Computed values

The band of the bend of SiH bonded to two Si and Sn (the lower in wavenumber of 2 such; one mode per cell) at the reacting site after the step SiH4(g) → SiH3* + H* (at the two atoms of one dimer (bare Si and bare Sn)) on clean Si(001)-2×1 (2.4 nm² cell) was studied in DFT (PBEsol) (remark: not checked against measurements; the product may have lower forms), where its integrated IR absorption intensity per cell, polarised along the surface normal equals 0.1 km/mol.